Computed values

compound	system	method	remark	overall reaction energy per removed atom [eV]
5-coordinated surface site of GaF3 (01-12)	reaction Ga* + 3 F* + 2 CH3CN(g) → Ga vacancy + GaF3(CH3CN)2(g) at a top Ga atom (originally bonded to 5 F), surface area of 2.01 nm² per cell	HSE06-D3(BJ)//r2SCAN+rVV10	not checked against measurements	2.65